Simulation summary

Q: What does DFT (PBEsol) give for SrRu$_{2}$P$_{2}$ [I4/mmm, #139]?
A: The density is 6.58 g/cm³ and the states at Fermi level is 0.31 per eV per atom.

Task: estimate the r²SCAN+U result for CsMnCl$_{4}$ [P4/mbm, #127].
Answer: density 2.94 g/cm³ and energy above competing phases 74 meV/atom

Q: What does r²SCAN+D4 give for IrTeCl [P6$_{3}$mc, #186]?
A: The density is 8.19 g/cm³ and the energy above competing phases is 53 meV/atom.

Q: What does DFT (r2SCAN) give for TlAu(CN)$_{2}$ [R$\bar{3}$m, #166]?
A: The density is 5.42 g/cm³, the energy above competing phases is 286 meV/atom and the cohesive energy is 4.79 eV/atom.

Q: What does DFT (r2SCAN) give for RbMn$_{3}$Co$_{2}$In$_{6}$ [P6/mmm, #191]?
A: The density is 6.92 g/cm³, the cohesive energy is 2.90 eV/atom and the states at Fermi level is 0.54 per eV per atom.

Q: What does DFT (r2SCAN) give for NbGa$_{2}$ [Cmcm, #63]?
A: The density is 7.94 g/cm³, the energy above competing phases is 32 meV/atom, the cohesive energy is 4.37 eV/atom and the states at Fermi level is 0.35 per eV per atom.

Task: estimate the DFT (r2SCAN) result for Mg$_{6}$CdPb$_{3}$ [P$\bar{3}$m1, #164].
Answer: density 5.68 g/cm³, energy above competing phases 78 meV/atom, cohesive energy 2.06 eV/atom and states at Fermi level 0.21 per eV per atom

Q: What does DFT (r2SCAN) give for NiVN [P3m1, #156]?
A: The density is 7.20 g/cm³, the energy above competing phases is 245 meV/atom, the cohesive energy is 5.36 eV/atom and the states at Fermi level is 0.62 per eV per atom.

Q: What does DFT (r2SCAN) give for KNi$_{2}$In$_{9}$ [P6/mmm, #191]?
A: The density is 6.88 g/cm³, the energy above competing phases is 10 meV/atom, the cohesive energy is 2.84 eV/atom and the states at Fermi level is 0.30 per eV per atom.

Q: What does DFT (r2SCAN) give for CuMnF4 [C2/m]?
A: The density is 4.42 g/cm³, the energy above competing phases is -17 meV/atom and the cohesive energy is 4.15 eV/atom.

Task: estimate the r²SCAN+rVV10 result for SbI$_{3}$ [Pnma, #62].
Answer: density 5.01 g/cm³, energy above competing phases 42 meV/atom and cohesive energy 2.11 eV/atom
Experiment gives SbI3 (R-3) a cohesive energy of 1.73 eV per atom (heats of formation). Experiment gives SbI3 (rhombohedral, R-3) a density of 4.92 g/cm³ (298 K).

Q: What does r²SCAN+rVV10 give for KAcPoTe [P$\bar{6}$m2, #187]?
A: The density is 5.83 g/cm³, the energy above competing phases is 54 meV/atom and the cohesive energy is 4.00 eV/atom.

Task: estimate the DFT (r2SCAN) result for Li$_{2}$ZnSi [F$\bar{4}$3m, #216].
Answer: density 3.29 g/cm³, energy above competing phases 29 meV/atom and cohesive energy 2.61 eV/atom

Task: estimate the DFT (r2SCAN) result for BaSrV$_{2}$O$_{6}$ [Fm$\bar{3}$m, #225].
Answer: density 5.96 g/cm³, cohesive energy 6.01 eV/atom and states at Fermi level 0.282 per eV per atom

Task: estimate the r²SCAN+rVV10 result for PbCuO(OH)$_{5}$ [P1, #1].
Answer: density 5.51 g/cm³, energy above competing phases 68 meV/atom and cohesive energy 3.68 eV/atom

Q: What does r²SCAN+rVV10 give for In$_{2}$Al$_{3}$SbAs$_{4}$ [C2, #5]?
A: The density is 4.71 g/cm³, the energy above competing phases is 38 meV/atom and the cohesive energy is 3.60 eV/atom.

Q: What does DFT (r2SCAN) give for NaBaCoFeO4 [Pc]?
A: The density is 4.65 g/cm³, the energy above competing phases is 90 meV/atom and the cohesive energy is 4.84 eV/atom.

Task: estimate the DFT (r2SCAN) result for CrMn [Pm-3m].
Answer: density 6.30 g/cm³, energy above competing phases 23 meV/atom, cohesive energy 3.34 eV/atom and states at Fermi level 0.67 per eV per atom

Task: estimate the DFT (r2SCAN) result for Hf2Ag [I4/mmm].
Answer: density 12.58 g/cm³, energy above competing phases -32 meV/atom, cohesive energy 5.30 eV/atom and states at Fermi level 0.37 per eV per atom

Task: estimate the DFT (r2SCAN) result for Gd$_{2}$MgNi$_{2}$ [P4/mbm, #127].
Answer: density 7.40 g/cm³ and states at Fermi level 0.73 per eV per atom

Q: What does r²SCAN+rVV10 give for VNiTl2Cl6 [Fm-3m]?
A: The density is 5.29 g/cm³, the energy above competing phases is 51 meV/atom and the cohesive energy is 3.57 eV/atom.

Q: What does optB86b-vdW give for Lu$_{2}$BiO$_{4}$I [P4mm, #99]?
A: The density is 8.86 g/cm³.

Task: estimate the r²SCAN+rVV10 result for Tl$_{2}$TiF$_{6}$ [P$\bar{3}$m1, #164].
Answer: density 6.76 g/cm³, energy above competing phases -57 meV/atom and cohesive energy 4.68 eV/atom

Task: estimate the r²SCAN+rVV10 result for FeCl$_{3}$ [P$\bar{6}$2c, #190].
Answer: density 3.08 g/cm³ and cohesive energy 3.33 eV/atom
Experiment gives FeCl3 (R-3) a density of 2.898 g/cm³ (298 K) and a cohesive energy of 277 kcal/mol (298 K).